Calculated properties

kesterite copper zinc tin sulfide, +1.5% strain applied along the [001] axis
functional: GLLB-SC
theoretical band gap: 1.2 eV

Ti3CoPd2Ge3 in Amm2, No. 38, +2% strain applied along the [001] axis
functional: optB88-vdW
theoretical band gap: 0.0 eV

Hf3TiN4 in Cmmm, -1% biaxial strain in the (100) plane
functional: DFT (LDA)
theoretical band gap: 0.0 eV

YLuAsBi in R3m, No. 160
functional: DFT-r2SCAN
theoretical band gap: 0.0 eV

ordered Sr0.75Ca0.25Si2 in R32, No. 155
functional: DFT-PBEsol
theoretical band gap: 0.0 eV

Ba8NBi4F in C2/m, No. 12, +1% strain applied along the [001] axis
functional: HSE06@PBE
remark: doubtful: the step to a band edge, which was taken from another method's bands, may not hold here
theoretical band gap: 1.1 eV

BaAg3Ga4 in P4/mmm, No. 123
functional: RPBE
theoretical band gap: 0.0 eV

SRO (SrRuO3) in Imma, No. 74, applied [010]–[100] shear of +3%
functional: DFT-PBEsol
theoretical band gap: 0.0 eV
observed: unstrained SrRuO3 (phase not stated): band gap 0 eV (metallic, no gap)

NaAsSeTe in P3m1
functional: AM05
theoretical band gap: 0.6 eV

rutile MgF2 in P42/mnm, -4.5% uniaxial strain along [100], other dimensions held
functional: GW (G0W0 from PBE)
theoretical band gap: 11.7 eV
observed: unstrained MgF2 (P42/mnm): band gap 12.2 eV

ordered Hf0.5Zr0.5SiO4 in P2, No. 3, constrained to the HfTiSi2O8 lattice
functional: PBE0
theoretical band gap: 6.2 eV

ZnSn3O4, freestanding sheet, constrained to the CdSn3O4 lattice
functional: DFT-PBE
theoretical band gap: 2.4 eV

Tl2TeCl6 in Fm-3m, No. 225, (001) biaxial strain, ε∥ = +1.5%, ε⊥ = 0
functional: DFT (LDA)
theoretical band gap: 2.1 eV

CSi5 in P3m1, No. 156
functional: DFT-r2SCAN
theoretical band gap: 0.0 eV

Sc3AlN4 in R-3m
functional: HSE06+D3(BJ)
theoretical band gap: 1.2 eV

ordered GaP0.75As0.25 in P-4m2, No. 115, (001) in-plane biaxial strain of -0.8%
functional: GW (G0W0 from PBEsol)
theoretical band gap: 1.8 eV
observed: GaP0.75As0.25 (alloy, F-43m): band gap 2.12 eV (300 K, indirect, single-crystal epitaxial film, optical measurement)